compound & space group & observed & functional & calculated widest gap near the Fermi level [eV] & calculated gap between filled and empty levels [eV] \\
\hline
SnZnO$_3$ & R32 & SnZnO3 (phase not stated): band gap = 3.5 eV (1e+20 carriers per cm³) & HSE06@PBE & 2.986 & 2.986 \\